DFT results

- gaseous MoO2Cl2(PH3): PBE0-D3(BJ) Mo-O distance (centre to ligand) 1.674 Å, shortest Mo-Cl distance (centre to ligand) 2.277 Å, longest Mo-Cl distance (centre to ligand) 2.356 Å, Mo-P distance (centre to ligand) 2.624 Å, intrinsic atomic orbital charge on the central Mo 1.50 e, Bader charge on the central Mo 2.44 e
- junction of two C40-phase NbSi$_{2}$(0001) electrodes separated by a layer of O with an areal density of 6.7 atoms nm⁻², bottom-to-top order, close-packed directions parallel: DFT (r2SCAN) (remark: an idealized interface) net Bader charge per area of the O -10.5 e/nm²
- gaseous CH3CH2CH2CH2CH2CH2CH2CHSH: ωB97M-V//ωB97X-D3(BJ) (remark: not checked against measurements) adiabatic electron affinity 0.66 eV
- short-circuited WSi$_{2}$/o-Hf$_{0.5}$Zr$_{0.5}$O$_{2}$/WSi$_{2}$ heterostructure (polar Pca2_1 phase, Si-terminated electrodes, all layers (001)-oriented), 8 cation planes thick, ordered alloy, tetragonal WSi2 strained to fit the film, abrupt single-domain model, polarization counted from cubic fluorite, at the interface that the polarization points toward: r2SCAN+rVV10 (remark: not checked against measurements; the film reconstructed here) areal density of contacts from the film's O to the electrode's Si 3.8 per nm², shortest length of contacts from the film's O to the electrode's Si 1.71 Å, mean length of contacts from the film's O to the electrode's Si 1.71 Å, areal density of contacts from the film's Zr to the electrode's Si 9.5 per nm², shortest length of contacts from the film's Zr to the electrode's Si 2.67 Å, mean length of contacts from the film's Zr to the electrode's Si 2.98 Å